amorphous InGaZnO4 of low density (5.53 g/cm³), O atom (bonded to 4 In; 3.24 Å from the defect) at an O vacancy holding one H (charge +1; as H on metal; the missing O was bonded to 2 In and 1 Zn; nearest metals In at 1.9 Å, In at 2.0 Å, In at 3.2 Å, Zn at 3.4 Å and In at 3.4 Å)
functional: DFT (r2SCAN)
remark: not checked against measurements; a learned potential made the glass; includes a lasting rearrangement of the glass; without the cell's charged background, about 0.2 eV higher per unit of positive charge; with the core hole its sign may differ
initial-state O 1s core-level binding energy shift relative to the O average in the defect-free film: -0.62 eV
ΔEB(O 1s, initial state) with respect to the same site in the defect-free cell: -0.27 eV